Simulation summary

[r2SCAN on HSE06 geometries] bixbyite In2O3, substitutional Ni on the In site, charge -1, spin 1, on the In site with 6 O at a mean 2.18 Å, about S6 symmetry, nucleus: In with 6 O at 2.11 to 2.25 Å, 3.81 Å from the atom with the most spin, mean of 6 alike (remark: the isotropic part lacks core polarization): isotropic hyperfine coupling constant a_iso for ¹¹⁵In = 8.08 MHz, anisotropic ¹¹⁵In hyperfine interaction constant b (A∥ = a + 2b) = 0.68 MHz